Computed values

[HSE06] MgO (magnesium oxide) in Fm-3m, (B_{Mg}–Na_{Mg}) defect complex, charge +1, spin 1/2, about C1 symmetry, nucleus: Mg with 6 O at 2.02 to 2.12 Å, 2.11 Å from the atom with the most spin (remark: the isotropic part lacks core polarization): isotropic hyperfine constant a(²⁵Mg) = 5.03 MHz, axial component b of the ²⁵Mg hyperfine tensor (A_∥ = A_iso + 2b) = -0.81 MHz